r2SCAN meta-GGA gives ZrSnSi2O8 in Immm a directional harmonic mean hole mass ⟨1/m$_h$*⟩⁻¹ of 1.562 m₀.
In experiments on TiO2 (phase not stated) at ambient pressure, the band gap is 3.03 eV (300 K). HSE06 hybrid DFT predicts that baddeleyite-type titanium dioxide (at 16 GPa) has a theoretical bandgap of 3.79 eV.